Simulation summary

HSE06 run on LaNi2Al3 (P6/mmm, No. 191), neutral Ni vacancy (VNi), 54-atom cell finished: electronic DOS in a window of about ±0.4 eV centered on the Fermi energy = 0.479 states/eV per atom
optB88-vdW run on Sr3Pd6Sn3As2P (Fmm2, No. 42) finished: electronic DOS in a window of about ±0.4 eV centered on the Fermi energy = 0.454 states/eV per atom
r2SCAN run on Sr3CoZnO6 (R-3c) finished: electronic DOS in a window of about ±0.4 eV centered on the Fermi energy = 0.263 states/eV per atom, spin polarisation in the vicinity of the Fermi level = -96.47 %, largest single-site spin moment (m_max) = 0.747 μ_B
HSE06 run on Ru2Pt5AgAl7 (Cm, No. 8), neutral Pt vacancy (VPt) (site 5 of 5), 45-atom cell finished: electronic DOS in a window of about ±0.4 eV centered on the Fermi energy = 0.353 states/eV per atom
r2SCAN run on Li2BaMg2Si2 (R-3m), Ga substituting for Li, 1 in 14 finished: electronic DOS in a window of about ±0.4 eV centered on the Fermi energy = 0.117 states/eV per atom
PBEsol run on Ti4Nb3Pd (Pmmm), neutral Ti-on-Nb antisite (8-fold site), 32-atom cell finished: electronic DOS in a window of about ±0.4 eV centered on the Fermi energy = 1.382 states/eV per atom
BEEF-vdW run on Co2AgCu2 (R3m) finished: electronic DOS in a window of about ±0.4 eV centered on the Fermi energy = 0.860 states/eV per atom, spin polarisation in the vicinity of the Fermi level = -65.73 %, largest single-site spin moment (m_max) = 1.708 μ_B
r2SCAN run on V9W4 (R-3m, No. 166), neutral W vacancy (Vac_W) (16-fold site), 52-atom cell finished: electronic DOS in a window of about ±0.4 eV centered on the Fermi energy = 0.899 states/eV per atom
PBEsol run on gamma-titanium monoaluminide (P4/mmm, No. 123) finished: electronic DOS in a window of about ±0.4 eV centered on the Fermi energy = 0.891 states/eV per atom
HSEsol run on Hf4In2BN (P-3m1, No. 164), substitutional C on the B site (CB), 1 in 4 finished: electronic DOS in a window of about ±0.4 eV centered on the Fermi energy = 0.272 states/eV per atom
r2SCAN run on La8Rh5Co (I-4, No. 82), substitutional Ag on the Rh site (AgRh) (site 1 of 2), 1 in 10 finished: electronic DOS in a window of about ±0.4 eV centered on the Fermi energy = 0.598 states/eV per atom
PBEsol run on MoPdSe4 (P2_1/c, No. 14) finished: electronic DOS in a window of about ±0.4 eV centered on the Fermi energy = 0.569 states/eV per atom
r2SCAN+rVV10+SOC run on HfTaS2Se2 (P3m1), neutral Se-on-S antisite (next to 3 Ta), 24-atom cell finished: electronic DOS in a window of about ±0.4 eV centered on the Fermi energy = 0.333 states/eV per atom
r2SCAN run on Pd9GaSn2 (P4/mmm, No. 123) finished: electronic DOS in a window of about ±0.4 eV centered on the Fermi energy = 0.604 states/eV per atom
AM05 run on Nb5Si3 (pentaniobium trisilicide) (Fmmm, No. 69) finished: electronic DOS in a window of about ±0.4 eV centered on the Fermi energy = 0.424 states/eV per atom
r2SCAN run on Fe6Co5Pd (P-3m1, No. 164), substitutional Ir on the Co site (IrCo) (site 3 of 3), 1 in 15 finished: electronic DOS in a window of about ±0.4 eV centered on the Fermi energy = 0.609 states/eV per atom, spin polarisation in the vicinity of the Fermi level = -55.35 %, net spin magnetization integrated over the cell = 82.76 μ_B, largest single-site spin moment (m_max) = 3.163 μ_B